{"compound": "Cr-Rh compound Cr2Rh", "space_group": "No. 227", "system": "Rh-site Co, 1 out of 8", "method": "optB88-vdW", "mean density of states in a window of roughly ±0.4 eV centred on E_F [states/eV per atom]": 0.919}
{"compound": "NaInGe", "space_group": "F-43m", "system": "Cd substituting for Na, 1 in 8", "method": "LDA", "mean density of states in a window of roughly ±0.4 eV centred on E_F [states/eV per atom]": 0.184}
{"compound": "Ca-Ag-Ga-Al compound Ca2AgGa3Al4", "space_group": "No. 115", "system": "neutral interstitial Ca, 30 atoms per supercell", "method": "PBEsol", "mean density of states in a window of roughly ±0.4 eV centred on E_F [states/eV per atom]": 0.308}
{"compound": "strontium bismuth arsenide Sr5BiAs2", "space_group": "No. 140", "system": "neutral Sr vacancy (3-fold site), 32 atoms per supercell", "method": "r2SCAN", "mean density of states in a window of roughly ±0.4 eV centred on E_F [states/eV per atom]": 0.239}
{"compound": "SnGe2Si4", "space_group": "No. 1", "method": "optB88-vdW", "mean density of states in a window of roughly ±0.4 eV centred on E_F [states/eV per atom]": 0.116}
{"compound": "Sc-Co-Ag compound Sc3CoAg2", "space_group": "No. 65", "system": "neutral Sc vacancy (14-fold site), 36 atoms per supercell", "method": "r2SCAN", "mean density of states in a window of roughly ±0.4 eV centred on E_F [states/eV per atom]": 0.701}
{"compound": "ordered MgIn0.5Ga0.5", "space_group": "No. 123", "system": "neutral Ga vacancy, 32 atoms per supercell", "method": "r2SCAN", "mean density of states in a window of roughly ±0.4 eV centred on E_F [states/eV per atom]": 0.378}
{"compound": "Ba-Mg-Ga compound BaMg5Ga2", "space_group": "No. 71", "system": "neutral Mg vacancy (9-fold site), 32 atoms per supercell", "method": "HSE06", "mean density of states in a window of roughly ±0.4 eV centred on E_F [states/eV per atom]": 0.373}
{"compound": "TaSnSSe3", "system": "two-dimensional crystal", "method": "HISS", "mean density of states in a window of roughly ±0.4 eV centred on E_F [states/eV per atom]": 0.258}
{"compound": "Ba-Ca-Pd compound BaCa3Pd", "space_group": "No. 221", "system": "neutral Ba vacancy, 40 atoms per supercell", "method": "r2SCAN", "mean density of states in a window of roughly ±0.4 eV centred on E_F [states/eV per atom]": 0.849}
{"compound": "GeSiC", "space_group": "No. 1", "method": "GFN1-xTB (tight binding)", "mean density of states in a window of roughly ±0.4 eV centred on E_F [states/eV per atom]": 0.156}
{"compound": "Y8Ni", "space_group": "P-62m", "system": "neutral Y interstitial, 27-atom cell", "method": "N12", "mean density of states in a window of roughly ±0.4 eV centred on E_F [states/eV per atom]": 1.282}
{"compound": "Ti2MoC2Si", "space_group": "No. 186", "system": "Ti-site Zr (3-fold site), 1 out of 16", "method": "TM", "mean density of states in a window of roughly ±0.4 eV centred on E_F [states/eV per atom]": 0.361}
{"compound": "Ca3Hf2ZrAs6", "space_group": "C2/m", "system": "neutral Hf vacancy, 36-atom cell", "method": "MS-PBEl", "mean density of states in a window of roughly ±0.4 eV centred on E_F [states/eV per atom]": 0.306}
{"compound": "Mo-Cu-Al compound MoCuAl10", "space_group": "No. 2", "system": "neutral Al vacancy (next to 10 Al, 1 Cu and 1 Mo), 36 atoms per supercell", "method": "HSE06", "mean density of states in a window of roughly ±0.4 eV centred on E_F [states/eV per atom]": 0.384}
{"compound": "Y6AsN2S2", "space_group": "C2/m", "system": "Ti substituting for Y (site 1 of 2), 1 in 24", "method": "r2SCAN+D3(BJ)-ATM", "mean density of states in a window of roughly ±0.4 eV centred on E_F [states/eV per atom]": 0.392}